Simulation summary

crystal	space group	method	density of states within about 0.4 eV of the Fermi level [states/eV per atom]
Sr3NiAl3Ge2	P31m	r2SCAN+SOC	0.422